First-principles data

## gaseous Ag(MeCp)⁺, doublet, rearranged, cation of: (methylcyclopentadienyl)silver
ωB97X-D3(BJ) results
smallest Ag–C separation: 2.238 Å